Computed values

With DFT-HSE06, we obtain for a substitutional Pt dopant complexed with a F interstitial defect in diamond cubic Si (Fd-3m) (μ_tot(q = 0) = 1 μB, μ_tot(q = -1) = 0 μB, q = -1 in a metastable atomic configuration) a mass-weighted lattice relaxation ΔQ between the 0 and -1 charge states of 2.12 amu^½ Å and a maximum atomic displacement between charge states 0 and -1 of 0.11 angstrom.